DFT results

tetragonal TaMoC<sub>2</sub> [P4/mmm, #123]; DFT (PBE); density of states within about 0.2 eV of the Fermi level 0.472 states/eV per atom; shear modulus (Hill average) 193.4 GPa; Young's modulus (Hill average) 484.7 GPa; elastic constant C11 579.3 GPa; elastic constant C12 251.6 GPa; elastic constant C13 153.3 GPa
monoclinic Cr<sub>3</sub>MnSe<sub>4</sub> [P2/m, #10], under uniaxial strain of +3.6% in the [100] direction; DFT (PBE); density of states within about 0.2 eV of the Fermi level 0.697 states/eV per atom; spin polarisation near the Fermi level -14.89 %; largest spin moment on one atom 3.624 μB
hexagonal CrN [P6<sub>3</sub>/mmc, #194]; rSCAN; density of states within about 0.2 eV of the Fermi level 0.686 states/eV per atom; mean Fermi velocity 3.750 10⁵ m/s
Au3In2 [P-3m1], +0.5% uniaxial strain along [11-20]; DFT (PBE); density of states within about 0.2 eV of the Fermi level 0.296 states/eV per atom; energy relative to the unstrained cell 0.020 meV/atom; uniaxial stress, positive in tension 0.009 GPa
orthorhombic InBSb<sub>2</sub> [Pmma, #51]; WC; density of states within about 0.2 eV of the Fermi level 0.325 states/eV per atom
hexagonal ZrN [P6<sub>3</sub>/mmc, #194], biaxially strained by -1.5% in the (11-20) plane; WC; density of states within about 0.2 eV of the Fermi level 0.248 states/eV per atom; energy relative to the unstrained cell 9.704 meV/atom; mean in-plane stress, positive in tension -9.096 GPa
orthorhombic In<sub>2</sub>TeN [Imma, #74]; r2SCAN meta-GGA; density of states within about 0.2 eV of the Fermi level 0.432 states/eV per atom
trigonal Ge<sub>2</sub>SiC [P3m1, #156], +3% equibiaxial strain in (0001), other strain components zero; r2SCAN meta-GGA (remark: doubtful); density of states within about 0.2 eV of the Fermi level 0.086 states/eV per atom
tetragonal GaSbAs<sub>2</sub> [P-4m2, #115]; r2SCAN meta-GGA; density of states within about 0.2 eV of the Fermi level 0.437 states/eV per atom; mean Fermi velocity 5.618 10⁵ m/s
trigonal Hf<sub>2</sub>TiN<sub>3</sub> [P-3m1, #164], biaxially strained by -4.5% in the (0001) plane; r2SCAN meta-GGA; density of states within about 0.2 eV of the Fermi level 0.308 states/eV per atom
orthorhombic Re<sub>3</sub>B [Cmcm, #63], under uniaxial strain of +3% in the [010] direction; DFT (PBE); density of states within about 0.2 eV of the Fermi level 0.550 states/eV per atom; energy relative to the unstrained cell 13.05 meV/atom; uniaxial stress, positive in tension 11.15 GPa
hexagonal ZrMoN<sub>2</sub> [P-6m2, #187]; r2SCAN meta-GGA; density of states within about 0.2 eV of the Fermi level 0.356 states/eV per atom; mean Fermi velocity 2.493 10⁵ m/s